Computed values

aqueous [PtCl(H2O)3]⁺, square planar, singlet
functional: B3LYP-D4/C-PCM with 12 explicit outer waters
mean distance from platinum to the coordinated chlorine atoms: 2.316 angstrom
average Pt–OH₂ bond length: 2.056 angstrom
H-bond count with outer waters (solute as donor): 6
total number of HBs accepted from the outer solvating waters: 3